Calculated properties

Within r2SCAN, a neutral Rh-on-Ga antisite (site 3 of 3) in Sr2Rh3CuGa4 in P-4m2 (30-atom cell) is found to have an avg. 1NN radial relaxation around the defect (+ outward, − inward) of -0.045 Å and a largest displacement magnitude among host-lattice atoms of 0.200 Å.